{"compound": "trigonal InSiS3", "space_group": "P-31m", "method": "G0W0@r²SCAN", "calculated G0W0 quasiparticle gap used in the ionisation rate calculation [eV]": 2.41, "hole energy at the onset of rapid impact ionization from G₀W₀ [eV]": 4.6, "G0W0 electron lifetime at 15 eV above the CBM [fs]": 0.62}